Simulation summary

According to r2SCAN+rVV10, ScSnSbS<sub>5</sub> [Pnma, orthorhombic] has a volumetric mass density of 3.85 g/cc, an energy relative to competing phases of 38 meV per atom and an E<sub>coh</sub> of 4.18 eV per atom.
According to r²SCAN, TiFe4Si3 [P4/mmm] has a bulk modulus K of 264 GPa.
According to r²SCAN, YCo<sub>2</sub>Cu<sub>3</sub>(001) surface [Pmma, orthorhombic] has a vacuum work function of 3.95 eV.
At the r2SCAN+DMFT at 600 K with a fixed double counting, paramagnetic level, Fe<sub>5</sub>Co<sub>3</sub> [Im-3m, cubic] (double counting: fixed, bands: r2scan, kelvin: 600) shows a DMFT-calculated electronic gap of the paramagnet of 0.0 eV, a maximum persistent local magnetic moment along one axis in the paramagnetic state (DMFT) of 2.23 μB and a max. local √⟨m_z²⟩ (DMFT) of 2.57 μB.
According to r²SCAN, Ti<sub>3</sub>W [P2<sub>1</sub>/m, monoclinic] has a volume of 16.8 Å³ per atom.
According to r²SCAN, IrSiO<sub>4</sub> [P2<sub>1</sub>, monoclinic] has a largest atomic magnetic moment of 0.24 μB, a magnetisation μ<sub>0M</sub> of 0.00 T, a Fermi-level spin polarization magnitude of 0.00 % and an energy advantage of parallel spin alignment over the best alternative arrangement of -5 meV per magnetic atom.
At the r²SCAN level, TiTa3N6 [C2] shows a volumetric mass density of 9.51 g/cc, an energy relative to competing phases of 58 meV per atom, an E<sub>coh</sub> of 7.08 eV per atom and a DOS(E<sub>F</sub>) of 0.10 per eV per atom.
At the r2SCAN+U level, NaYVO<sub>4</sub> [P-42<sub>1</sub>m, tetragonal] shows a net magnetic moment μ of 0.00 μ_B/atom.
At the r²SCAN level, CdSc2O4 [Fd-3m] shows a theoretical direct band gap of 3.44 eV.
At the G0W0 with spin-orbit coupling level, AsSe<sub>2</sub> [C2, monoclinic] shows a theoretical E<sub>gap</sub> of 1.86 eV.
According to r²SCAN, AlB<sub>3</sub>C<sub>3</sub> [P2<sub>1</sub>/c, monoclinic] has a bulk modulus K of 118 GPa.
According to derived from the RPA on a second structure type (on r2SCAN's orbitals), NaCdAs [P-62m, hexagonal] has an absolute RPA energy difference from the half-Heusler structure of 13 meV per atom.
At the r²SCAN level, K<sub>3</sub>PdO<sub>2</sub> [Pnma, orthorhombic] shows a volume of 22.1 Å³ per atom.
At the r²SCAN level, Ta10Ir4Cu [P42/mnm] shows a volumetric mass density of 17.80 g/cc, an E<sub>coh</sub> of 7.96 eV per atom and a DOS(E<sub>F</sub>) of 0.562 per eV per atom.
According to r²SCAN, MgNb<sub>2</sub>N<sub>4</sub>(111) surface [Fd-3m, cubic] has a γ<sub>surf</sub> of 1.58 J m⁻².
At the r²SCAN level, In<sub>13</sub>P<sub>11</sub>S<sub>3</sub> [P3, trigonal] shows a net magnetic moment μ of 0.00 μ_B/atom.
According to r²SCAN, Ti<sub>3</sub>Mn<sub>8</sub>Sn<sub>5</sub>(110) surface [Pm-3m, cubic] has a γ<sub>surf</sub> of 1.09 J m⁻².
According to r2SCAN+U+rVV10, Cu3FeGaRh3O9 [P3m1] has a volume of 11.3 Å³ per atom.
At the r2SCAN+rVV10 level, BiCrBPTe6 [R3] shows a net magnetic moment μ of 0.30 μ_B/atom.
At the r²SCAN level, BaFe<sub>4</sub>As<sub>4</sub> [Pmm2, orthorhombic] shows a bulk modulus K of 60 GPa.
At the r²SCAN level, Zr<sub>3</sub>Nb<sub>2</sub>Ge<sub>3</sub> [P6<sub>3</sub>/mcm, hexagonal] shows an ω<sub>p</sub>,min over all directions of 2.04 eV, a largest principal plasma frequency of 3.37 eV, a plasma frequency for light polarized along a of 2.04 eV, a plasma frequency along the b axis of 2.04 eV, an unscreened plasma frequency along c of 3.37 eV and a r.m.s. velocity on the Fermi surface of 2.89 10⁵ m/s.
At the r²SCAN level, ReMn<sub>2</sub>AlC(111) surface [P4/mmm, tetragonal] shows a γ<sub>surf</sub> of 2.17 J m⁻².
At the r²SCAN level, Na<sub>2</sub>W<sub>4</sub>O<sub>13</sub> (sodium tetratungstate) [P-1, triclinic] shows a theoretical direct band gap of 3.09 eV.
According to r²SCAN, Si<sub>3</sub>N<sub>4</sub> (silicon nitride) [P-3m1, trigonal] has a volumetric mass density of 3.42 g/cc, an energy relative to competing phases of 130 meV per atom and an E<sub>coh</sub> of 5.89 eV per atom. Experiment gives Si3N4 (hexagonal) a density of 3.17 g/cm³. Experiment gives Si3N4 (α, P31c) a cohesive energy of 3993.2 kJ/mol.